crystal & symmetry & case & functional & remark & result \\
\hline
monoclinic Sn2CdPbSeS3 & Cm, monoclinic & - & GGA-PBEsol & - & lattice constant a 13.40 Å; lattice constant b 4.074 Å; lattice constant c 7.144 Å; density 6.330 g/cm³; mean distance to the nearest neighbour 2.790 Å; β of the conventional cell 100.0 ° \\
trigonal Mn2SrF6 & P-31m, trigonal & - & PET-OMat-S (machine-learned potential) & - & shear modulus (Hill average) 23.37 GPa; Young's modulus (Hill average) 62.05 GPa; elastic constant C11 96.25 GPa; elastic constant C12 52.71 GPa; elastic constant C13 47.54 GPa; elastic constant C33 65.57 GPa \\
cubic ScZr3S4 & Pm-3m, cubic & - & r²SCAN & - & formation energy -1.73 eV/atom \\
SrCa2TeN4 & Pmn21 & - & GGA-PBEsol & doubtful: two programs disagree under PBEsol & refractive index at 589 nm 2.626 \\
rhombohedral In2Au3 & R-3m, rhombohedral & - & PET-MAD-S 1.6 (machine-learned potential) & doubtful: it relaxed to a cell whose proportions differ from the given one's by over 8% & energy relative to the P-3m1 structure 53.41 meV/atom \\
monoclinic PNO2F6 & C2/m, monoclinic & - & HSE12 & doubtful & hole mass (harmonic mean over directions) 9.149 m_e \\
monoclinic C6H10Se6 & C2, monoclinic & under 6 GPa pressure & HSE06+D3(BJ) & - & volume 11.2 Å³/atom \\
monoclinic PtMnSeS3 & Cm, monoclinic & - & HSE & - & magnetic moment 0.50 μB/atom \\
rhombohedral TaCu3S3Te & R3m, rhombohedral & - & GGA-PBEsol & - & formation energy -0.54 eV/atom \\
tetragonal CoTlF3 & P4/mmm, tetragonal & - & r²SCAN & - & volume 13.9 Å³/atom \\
MgCdZnS3 & P63mc & - & SCAN+rVV10 & - & hole mass (harmonic mean over directions) 0.663 m_e \\
CaPtSn & P213 & - & r²SCAN & - & density of states within about 0.4 eV of the Fermi level 0.487 states/eV per atom \\
trigonal SnNb2Pb3O9 & P-3m1, trigonal & - & r²SCAN & - & density 8.756 g/cm³; mean distance to the nearest neighbour 2.167 Å; lattice constant a 5.779 Å; lattice constant c 7.016 Å; mean distance from the Sn site to its 6 nearest neighbours 2.055 Å \\
monoclinic Bi4In2Ba3 & C2/m, monoclinic & +0.5% uniaxial deformation along [001] & PET-OMAD-S (machine-learned potential) & - & volume 37.4 Å³/atom \\
orthorhombic Ag3SiTe4 & Pmn21, orthorhombic & - & HSE & - & density of states within about 0.4 eV of the Fermi level 0.416 states/eV per atom \\
TaWNiAl5 & Pmm2 & - & HSE & - & formation energy -0.27 eV/atom \\